Calculated properties

Within r2SCAN+rVV10, a (101)-oriented surface of CdAg2GeTe4 [I-4, tetragonal] is found to have a surface formation energy of 0.4 J m⁻².